r2SCAN predicts that a Zn atom (bonded to 4 O; 3.19 Å from the defect) at interstitial H (charge +1; as a hydroxyl; nearest metals Ga at 2.3 Å, In at 2.5 Å, In at 2.8 Å, In at 3.1 Å and Zn at 3.2 Å) in InGaZnO4 (amorphous, quench rate = 3 K/ps) (remark: such values missed their lab check; a learned potential made the glass) has a QCC C_Q for Zn-67 of -30.7 MHz and a quadrupolar asymmetry of 0.30.